First-principles data

Q: What does r2SCAN+rVV10 give for the (100) surface of Pb3GeS4 [I4/mmm] (remark: perhaps lowered by a distortion)?
A: The surface energy is 0.29 J/m².

Task: estimate the r2SCAN result for the (105) face of Bi2SrZn [I4/mmm, No. 139].
Answer: surface energy 0.46 J/m²